Computed values

Compound; Symmetry; Method; Hole effective mass mh* harmonically averaged over directions [m_0]; Shear modulus (VRH average) [GPa]; E_Hill [GPa]; Voigt-Reuss-Hill Poisson ratio ν_VRH; Longitudinal acoustic velocity (polycrystalline average) [km s⁻¹]; Aggregate shear-wave velocity VS [km s⁻¹]
Rb2KOCl; Cmcm; PBEsol; 3.652; 9.01; 23.33; 0.295; 3.181; 1.716